Calculated properties

Compound & System & Theory & Remark & Result \\
\hline
α-quartz O$_2$Si & native O interstitial complexed with Si-site Zr (O$_{i}$–Zr$_{Si}$), ground-state structure at each charge state q & DD-r2SCAN & not checked against measurements & relaxation volume (charge 0) 31.9 Å³; slope of the formation energy with tensile biaxial strain in the (001) plane (charge 0) -110 meV/%; slope of the formation energy with tensile strain under uniaxial stress along [100] (charge 0, minimum over orientations) -70 meV/%; slope of the formation energy with tensile strain under uniaxial stress along [100] (charge 0, maximum over orientations) -22 meV/% \\
monoclinic HfO$_2$ & O vacancy defect complexed with Hf-site Ba (v$_{O}$–Ba$_{Hf}$), charge -1, spin 1/2, on the O site with 3 Hf at a mean 2.08 Å, about C1 symmetry, nucleus: O with 4 Hf at 2.07 to 2.25 Å, 5.52 Å from the atom with the most spin & HSE06 & the sign means little, as η is near 1 & quadrupole coupling eQVzz/h of ¹⁷O 0.87 MHz; field-gradient asymmetry η 0.98 \\